PBEsol run on AlTaN2O in P4mm, under 10 GPa pressure finished: calculated smallest direct gap = 0.515 eV
r²SCAN-L run on V4MnMo3 in Im-3m finished: density of states within about 0.4 eV of the Fermi level = 0.734 states/eV per atom
r²SCAN+D3(BJ) run on ordered In0.125Ga0.875Te0.25Se0.75 in P3m1, under 2 GPa pressure finished: lattice constant a = 3.815 Å, lattice constant c = 31.81 Å, density = 5.517 g/cm³, mean distance to the nearest neighbour = 2.477 Å, shortest distance from Te to its first shell of neighbours = 2.587 Å, longest distance from Te to its first shell of neighbours = 2.740 Å
HSE06 run on zinc-blende GaN in F-43m, ε_[110] = +0.8%, uniaxial finished: calculated band gap = 3.00 eV; vs experiment: unstrained GaN (zincblende, F-43m): band gap 3.27 eV (direct)
PBEsol run on Ge3SnS2Se2 in Pmm2 (remark: doubtful: it relaxed to a cell whose proportions differ from the given one's by over 8%) finished: volume = 21.7 Å³/atom
rev-vdW-DF2 run on ordered Ga0.875Al0.125Te0.125Se0.875 in P3m1, ε_[1-100] = -1%, uniaxial finished: volume = 25.6 Å³/atom
MS-PBEl run on ordered Mg0.5Zn0.5HfPt2 in R-3m finished: density of states within about 0.2 eV of the Fermi level = 0.479 states/eV per atom
HISS run on Ca3Zn3Cd in Imm2 finished: calculated band gap = 0.00 eV
PBEsol run on Au2InBi2 in P2_1/m, under biaxial strain of +0.8% in the (100) plane finished: longest distance from Au to its first shell of neighbours = 3.308 Å, strain normal to the (100) plane = -0.964 %
r2SCAN run on ordered Sc2Te0.75Se2.25 in C2, under biaxial strain of +1.5% in the (010) plane finished: volume = 26.3 Å³/atom
vdW-DF2 run on Hf5In2N3 in R-3m finished: density of states within about 0.2 eV of the Fermi level = 0.367 states/eV per atom
mTASK run on ordered W0.5Mo0.5S1.5Se0.5, two-dimensional structure, uniaxial strain of -1% in the sheet plane, transverse to the shortest primitive vector (remark: doubtful) finished: ionization energy = 5.83 eV
MS-PBEl run on Hf2NbTe6 in P-31m, P-31m order with 33% unlike pairs finished: density of states within about 0.4 eV of the Fermi level = 0.438 states/eV per atom
r2SCAN run on ordered TiSi0.75Ge0.25 in P2/m, ε_[100] = +1.5%, uniaxial finished: density of states within about 0.2 eV of the Fermi level = 0.516 states/eV per atom, energy relative to the unstrained cell = 1.338 meV/atom, uniaxial stress, positive in tension = 1.698 GPa
HSE06 run on Ga2SeTe2 in Imm2, ε_[100] = +0.75%, uniaxial finished: longest distance from Te to its first shell of neighbours = 2.675 Å, mean transverse strain = -0.145 %
r2SCAN run on Pb4SnS3Se2 in I4/mmm, under 4 GPa pressure (remark: doubtful: the gap is so narrow that the bands may be crossed or inverted) finished: calculated band gap = 0.12 eV
HISS run on LiAgIn2Se4 in I-4 finished: mean electron mass = 0.18 m_e
PBEsol run on IrPd2 in I4/mmm finished: volume = 14.4 Å³/atom
r²SCAN+D3(BJ) run on C2N2S2Se in Pnma, under biaxial strain of +1.2% in the (001) plane finished: longest distance from C to its first shell of neighbours = 1.163 Å, strain normal to the (001) plane = -1.099 %
PBE0 run on ordered Ga0.5Al0.5P0.625As0.375 in Pmm2, under 2 GPa pressure finished: calculated smallest direct gap = 2.798 eV, median energy of the optical transitions = 5.980 eV
PBEsol run on La3RhTe2 in I4/mmm finished: density of states within about 0.2 eV of the Fermi level = 0.843 states/eV per atom, shear modulus (Hill average) = 26.07 GPa, Young's modulus (Hill average) = 68.01 GPa, elastic constant C11 = 80.48 GPa, elastic constant C12 = 58.79 GPa, elastic constant C13 = 28.14 GPa
mBEEF run on Mn2CuC in R-3m, on the lattice of Mn2ZnC finished: density of states within about 0.2 eV of the Fermi level = 0.411 states/eV per atom, mean Fermi velocity = 3.350 10⁵ m/s, spin polarisation near the Fermi level = -61.08 %, largest spin moment on one atom = 2.958 μB
MACE-MPA-0+D3(BJ) (machine-learned potential) run on CdCu2I4 in I-42m finished: volume = 31.9 Å³/atom
optB86b-vdW run on Nb3C in Cmcm finished: density of states within about 0.2 eV of the Fermi level = 0.489 states/eV per atom
PBEsol run on Anh-B (Mg14Si5O24), under biaxial strain of +1% in the (001) plane finished: energy relative to the unstrained cell = 1.966 meV/atom, mean in-plane stress, positive in tension = 3.167 GPa
LDA run on PuF3 in P6_3/mmc finished: largest spin moment on one atom = 4.694 μB
PBEsol run on ordered In0.25Ga0.75P0.5Sb0.5 in Cmm2 finished: shear modulus (Hill average) = 33.36 GPa, Young's modulus (Hill average) = 84.52 GPa, Poisson's ratio (Hill average) = 0.267, Vickers hardness (empirical estimate) = 5.038 GPa, longitudinal speed of sound in a polycrystal = 4.521 km/s, transverse speed of sound in a polycrystal = 2.550 km/s
LDA run on SrCd2F6 in C2/m finished: volume = 16.0 Å³/atom
PBEsol+DMFT run on FeIr2Al4 in I4/mmm finished: largest lasting moment of a d shell in the paramagnet = 0.268 μB, largest instantaneous moment of a d shell = 1.649 μB, mass enhancement of the quasiparticles = 1.267
r2SCAN run on Pb2CdSnS4 in R-3m finished: energy of formation = -0.62 eV/atom
HSE06 run on ordered MgSn0.75Ge0.25As2 in P1, ε_[001] = +1%, uniaxial finished: calculated band gap = 1.36 eV
HISS run on C6H4BCl3N2Se in C2/m finished: calculated smallest direct gap = 2.585 eV, hole mass (harmonic mean over directions) = 2.130 m_e